First-principles data

Calculations on Ru substituting for Pt in L12 Fe3Pt in Pm-3m (1 in 8) with r2SCAN meta-GGA (remark: doubtful) yield a net spin moment of the cell of 75.83 μB. With r²SCAN+SOC, we obtain for the (010) surface of W3Ti in Immm (slab thickness = 4.4 Å) a density of states within about 0.2 eV of the Fermi level of 1.132 states/eV per atom. Calculations on Sc-site vanadium (next to 3 Se) in Co2Sc7Se2 in Imm2 (1-in-21 replacement) with DFT (PBEsol) yield a substitution energy of 1.76 eV. With optB88-vdW, we obtain for Sn2V5Ti in P-4m2 a density of states within about 0.4 eV of the Fermi level of 1.431 states/eV per atom. Calculations on a neutral O vacancy defect (VO) (4-fold site) in ordered SrZr0.5Ti0.5O3 in C2/m (30-atom supercell, referenced to the pure elements) with DFT (PBEsol) (remark: doubtful) yield a formation energy of 6.17 eV. With DFT (PBEsol), we obtain for neutral antisite Nb on the Ca sublattice (NbCa) (site 1 of 2) in Nb3HfCa4N8 in R-3m (32 atoms/cell) a density of states within about 0.4 eV of the Fermi level of 0.323 states/eV per atom. With PET-OMat-S (machine-learned potential), we obtain for the (110) surface of NbTiZrN3 in I4mm (slab thickness = 8.8 Å) a surface energy of 0.99 J/m2. Calculations on Ca5SrS6 in C2/m with r²SCAN+D3(BJ)-ATM yield a hole mass (harmonic mean over directions) of 0.525 m_e. Calculations on a sheet of SnTi2ZrSe8 in C2/m (1-layer slab) with MGGAC yield a density of states within about 0.2 eV of the Fermi level of 0.067 states/eV per atom. Calculations on the (100) surface of SnCu2Au2 in P4/mbm (slab thickness = 10.4 Å) with DFT (PBEsol) yield a surface energy of 1.11 J/m2. With SCAN+rVV10, we obtain for Ni3CoMo2Si6 in Pm a density of states within about 0.4 eV of the Fermi level of 0.483 states/eV per atom. Calculations on the (010) surface of SrRh2Bi2 in P21/m (7.1 Å film) with r2SCAN meta-GGA yield a mean distance to the nearest neighbour of 2.769 Å, a distance between the film's outermost nuclei of 5.269 Å and a shortest distance between two atoms of 2.563 Å. With BEEF-vdW, we obtain for neutral antisite Si on the Co sublattice (SiCo) (site 2 of 2) in Co3RuSi8 in Fmmm (24 atoms/cell) a density of states within about 0.4 eV of the Fermi level of 0.319 states/eV per atom. Calculations on Ni2YbAsP in Fmm2 with GAM yield a density of states within about 0.4 eV of the Fermi level of 0.492 states/eV per atom and an energy of mixing from YbNi2P2 and YbNi2As2 in the I4/mmm structure of 18.70 meV/atom. With r2SCAN meta-GGA, we obtain for O-site N (N(O)) (site 2 of 2) in VMg5O6 in C2/m (1-in-18 replacement) a substitution energy of 3.44 eV. With vdW-DF-cx, we obtain for Ti5GeSi2 in Fmmm a density of states within about 0.4 eV of the Fermi level of 1.031 states/eV per atom.